According to rev-vdW-DF2, the band of the Si-Si stretch of SiH3 bonded to Si (mixed with the motion of the slab's own bonds; one mode per cell) at the reacting site after the step Si2H6(g) → SiH3* + SiH3* (at two bonded surface atoms (bare Si and bare Ge)) on Si(110) with adsorbed H covering the rest of the surface (1.3 nm² cell) (remark: not checked against measurements; the product may have lower forms; less sure, as it couples to atoms that were held) has an infrared band strength per cell for out-of-plane polarisation of 0.0 km/mol. According to r2SCAN+rVV10, a gain peak (mostly the C-H stretch of CH bonded to two C and Ru) in the infrared difference spectrum (after less before, reacting groups only, field normal to the surface, 20 cm-1 line width) of the step O-H* + Ru(EtCp)(dmpd) → O-Ru(dmpd)* + EtCpH (dmpd = 2,4-dimethylpentadienyl) on low-cristobalite SiO₂(101) (single-silanol coverage: 4.9 nm⁻²) (1.6 nm² cell) (remark: not checked against measurements; the product may have lower forms) has an IR intensity gain per cell, expressed as a single line of equal peak height of 8.7 km/mol. According to DD-RSH-CAM, Ir on the Mg site (IrMg) in MgZnO₂ (Pmc2₁) (an ordered alloy) (remark: a further charge may be stable) has a highest stable defect charge state of 3 e and a q_min (lowest stable charge state) of -1 e. According to r2SCAN+rVV10, Y,H-codoped monoclinic Hf₀.₅Zr₀.₅O₂ (P21/c) with Y on 6.25% of cation sites and H on 3.12% of anion sites (stress-free, one quasi-random Hf15Zr15Y2O62H2 cell) has an effective coordination number of oxygen of 3.4, an average bond length of O of 2.138 Å, an effective coordination number of hydrogen of 2.9 and an average bond length of H of 2.126 Å. At the rev-vdW-DF2 level, the band of the antisymmetric Hf-O stretch of O bonded to two Hf (one mode per cell) at the reacting site after the step O-H* + Hf(OMe)4 → O-Hf(OMe)3* + MeOH on hydroxylated m-HfO₂(1̄11) with 2.3 terminal and 2.3 bridging OH groups per nm² (1.3 nm² cell) (remark: not checked against measurements; the product may have lower forms) shows an infrared band strength per cell for out-of-plane polarisation of 90 km/mol. According to r2SCAN+rVV10, Y_1 on W(110) has a closest W separation at the energetically most favourable adsorption site of 2.86 Å, a vertical distance above the outermost atom of the clean surface, at the minimum-energy site of 2.35 Å, a Bader partial charge at the energetically preferred site of 1.30 e and an absolute Hirshfeld spin moment of the adatom at its most stable site of 0.00 μ_B. According to r2SCAN+rVV10, S adsorbed on clean ZrN(100), coverage 14.3 nm⁻² (0.84 nm² cell) (remark: a rebuilt layer, which a real surface needn't reach; its electronic state is in doubt; the slab may be too thin) has a mean Bader charge of lifted surface N bonded to 1 S from the added atoms, before modification of -1.93 e, a mean Bader charge of lifted surface N bonded to 1 S from the added atoms, after modification of -1.48 e, a ⟨d(N–Zr)⟩ before modification (unbroken back bonds, lifted surface N bound to 1 added S) of 2.293 Å and a N–Zr bond length following modification, averaged over the intact back bonds of raised surface N bonded to 1 added S of 2.155 Å. According to ωB97X-D3(BJ), the transition state of the gas-phase protolysis Mo(CH2CHCH2)Cp(CO)2 + CH3CH(CH3)OH → Mo(CH3CH(CH3)O)Cp(CO)2 + CH3CHCH2 (singlet path) has a length of the breaking Mo–C bond of 2.46 Å, a Mayer bond order of the breaking Mo–C bond of 0.80, a length of the breaking H–O bond of 1.25 Å, a Mayer bond order of the breaking H–O bond of 0.37, a Mo···O separation in the nascent bond of 2.10 Å and a Mayer bond order of the developing molybdenum–oxygen bond of 0.44. According to optB88-vdW//rev-vdW-DF2, CH₂CH(CH₂)NC(CH₃)NC(CH₂)CH₂* → CH₃CNCH(CH₂)CH₂* + CH₂C(CH₂)N* on Al-terminated NiAl(100) (remark: not checked against measurements) has a reaction energy with each species adsorbed separately of -0.88 eV. At the r2SCAN level, (Ca, Hf) co-doped layered hexagonal AlN with 16.7% Ca and 16.7% Hf on the cation sites, layers held flat (clamped to the wurtzite phase's (0001) plane at -1% biaxial strain, one quasi-random Al32Ca8Hf8N48 cell) (remark: not checked against measurements) shows a unit-cell parameter a of 3.269 Å and a c lattice parameter of 4.759 Å. According to LDA, (Zn, Si) co-doped layered hexagonal GaN with 16.7% Zn and 16.7% Si on the cation sites, layers held flat (clamped to the wurtzite phase's (0001) plane at -2% biaxial strain, one quasi-random Ga32Zn8Si8N48 cell) (remark: not checked against measurements) has a unit-cell parameter a of 3.061 Å and a c lattice parameter of 5.323 Å. At the HSE06 ΔSCF on r2SCAN geometries level, a Zn atom (neighbours O at 2.01, 2.02, 2.03, 2.11 and 2.35 Å; nearest metal In at 2.84 Å) in indium zinc oxide (amorphous, 5 In per 1 Zn) (defect-free, quenched sample 4) (remark: not checked against measurements; a learned potential made the glass) shows a Zn 2p BE shift vs. mean Zn BE of the defect-free film of 0.30 eV. According to r2SCAN+rVV10, one Xe atom in GeS₂ glass (at one cell's bottleneck, centred 2.39 Å from the nearest atom of the undisturbed glass, closest contact Xe to S 3.21 Å) (remark: not checked against measurements; a learned potential made the glass; the top is approximate, as no saddle converged) has an E_a for permeation (highest transition state on the easiest route through the glass vs. the free gas) of 0.90 eV, a diffusion activation energy E_D (maximum along the most favourable pathway through the glass, measured from the most stable site) of 1.33 eV and a ΔE_ZPE for the barrier to permeation of 0.01 eV. According to r2SCAN ΔSCF on r2SCAN+rVV10 geometries, a Cl atom (bonded to Si, and to Ir of the surface) of intact adsorbed SiMe2Cl2 on Ir(111) surface with a 1/4 ML (2×2) oxygen overlayer in fcc hollow sites (coverage 0.98 per nm²) (remark: not checked against measurements; at best metastable, as a reacted form is lower) has a core-level Cl 2p3/2 binding-energy shift (relative to Cl bonded to Si in gaseous SiMe2Cl2, after adding the adsorbate-free surface's work function) of -0.82 eV, an initial-state part of the Cl 2p3/2 shift (relative to Cl bonded to Si in gaseous SiMe2Cl2, after adding the adsorbate-free surface's work function) of 1.74 eV and a final-state (screening) part of the Cl 2p3/2 shift (relative to Cl bonded to Si in gaseous SiMe2Cl2, after adding the adsorbate-free surface's work function) of -2.56 eV. According to r2SCAN+rVV10 on rev-vdW-DF2 geometries, an ordered monolayer of the carboxylic acid C7H6O2 (R-COOH → RCOO* + H*, R = phenyl, H* on a surface anion) on bare tetragonal SrTiO3(001), TiO2-ended (4.95 molecules per nm², 3 per cell) (remark: this kind of calculation missed its lab check; such changes were mostly too negative) has a coating-induced vacuum level shift without band bending of -1.05 eV. According to ωB97M-V/C-PCM//B3LYP-D4, neutral Si–O bond hydrolysis in SiF₃–OSi(OH)₃ (SiO₂ cluster model) in water (6 further explicit waters, in pure water, associative path) (remark: this method missed its lab check) has a Gibbs free energy of association of the separated reactants into the reactant complex at 25 °C of 10.2 kJ/mol, a ΔG_TS1 relative to the sum of the isolated reactants (Si–O bond making, T = 25 °C) of 18.6 kJ/mol, a G_rel of the 1st intermediate (adduct, T = 25 °C, referenced to separated reactants) of -0.1 kJ/mol, a ΔG(separated reactants → adduct Int2) at 25 °C of 1.5 kJ/mol, a Gibbs free energy of TS3 (H transfer) relative to the separated reactants at 25 °C of 28.9 kJ/mol and a ΔG(INT3, adduct) vs. separated reactants at 25 °C of 22.2 kJ/mol. According to transition-state theory on PBEsol, an individual Sb adatom at the Pd(111) B-step with triangular microfacets (remark: the same calculation in r2SCAN+rVV10 missed its lab check on barriers; the program warned about an electronic state; the prefactor is assumed, and may be tenfold off; only a scale, as the barrier is under 3 kT) has a frequency per pathway of exchange descent at the step edge at 25 °C of 3e+11 s⁻¹, a frequency per pathway of exchange descent at the step edge at 100 °C of 4.5e+11 s⁻¹, a frequency per pathway of exchange descent at the step edge at 250 °C of 7.1e+11 s⁻¹ and a frequency per pathway of exchange descent at the step edge at 400 °C of 9.2e+11 s⁻¹. According to r2SCAN-D4/SMD//B3LYP-D4, the Ge-Sn oxidation reaction of Ge(OH)₃-SnH₃ (a molecular model of GeSn) with aqueous peroxyacetic acid (3 further explicit waters, etchant at 1 mol/L, an alternative to the lowest path found, multistep oxidation) (remark: this method missed its lab check) has a maximum Gibbs energy rise from the reactants or any minimum to a later transition state at 25 °C of 81.4 kJ/mol. At the r2SCAN level, one impact of a neutral 50 eV Ar atom on clean Si₀.₅Ge₀.₅(100)-p(2×2) surface with buckled dimers (incident at 75° from the normal, on a line that passes 1.37 Å from Ge 1.4 Å below the top and 1.78 Å from Si 0.9 Å below the top, slab at 0 K, at the moment of the greatest force on the projectile) (remark: not checked against measurements; one trajectory, not a mean) shows an E_pot relative to the resting slab plus the isolated projectile of 5.45 eV. At the PBEsol level, diffusion of interstitial Pt in zinc-blende silicon carbide (path: the lowest for long-range travel, charge +2) (remark: a rival form or path lies close; not checked against measurements) shows a lowest principal value of the elastic dipole difference, saddle point minus orientation-averaged ground state (positive = expansive) of -31.0 eV, an intermediate principal component of the activation elastic dipole, saddle point minus orientation-averaged ground state (positive if it expands the crystal) of 0.8 eV and a maximum eigenvalue of the elastic dipole difference P_saddle − ⟨P_gs⟩, with ⟨ ⟩ the average over orientations (positive = expansive) of 11.5 eV. At the PBEsol ΔSCF on r2SCAN+rVV10 geometries level, a C atom (bonded to H and 2 C, and to Mo of the surface; C-C 1.43 to 1.45 Å, C-surface Mo 2.20 Å; one of 2 alike) of intact adsorbed SiPh(OMe)3 on Mo(110) (clean surface) (coverage 0.65 per nm²) (remark: not checked against measurements) shows a core-level C 1s binding-energy shift (relative to C bonded to H and 2 C in gaseous SiPh(OMe)3, C-C 1.39 Å, the lower in binding energy of 2 such, after adding the adsorbate-free surface's work function) of -1.42 eV. At the DD-PBE0 on HSE06 geometries level, a complex of Ca on the Al site and an Al-site vacancy (CaAl–VAl) in α-alumina (R3̄c) (charge -3, spin 1/2, about C1 symmetry) shows a N↑ − N↓ summed over all Al atoms of 0.00 electrons, a N↑ − N↓ summed over all Ca atoms of 0.02 electrons and a N↑ − N↓ summed over all O atoms of 0.99 electrons. At the HSE06 level, V_O + F near the interface of amorphous Al₂O₃ on beta-Ga₂O₃(2̄01) (1.0 Å into the amorphous Al2O3 from interface 2) (remark: one site in one model; a lower structure may be missing; not checked against measurements) shows a binding energy (positive if bound) relative to interstitial F 5.2 Å into the amorphous Al2O3 (Fermi level at the VBM of β-Ga2O3) of 2.82 eV, a binding energy (positive if bound) relative to interstitial F 5.2 Å into the amorphous Al2O3 (Fermi level at mid-gap of β-Ga2O3) of 2.82 eV and a binding energy (positive if bound) relative to interstitial F 5.2 Å into the amorphous Al2O3 (Fermi level at the CBM of β-Ga2O3) of 2.82 eV. At the r2SCAN+rVV10 level, B1-phase ZnO with Li occupying 8.33% and Sc occupying 8.33% of cation sites (stress-free, one quasi-random Zn40Li4Sc4O48 cell) (remark: not checked against measurements) shows a unit-cell parameter a of 4.262 Å.